DFT results

Crystal  Functional  Longitudinal elastic wave velocity [km/s]  Transverse sound velocity [km/s]  Debye characteristic temperature [K]  measured
Os<sub>2</sub>RbO<sub>6</sub> beta-pyrochlore  DFT (PBE)  5.88  3.43  461  Debye temperature = 186 K (β-pyrochlore)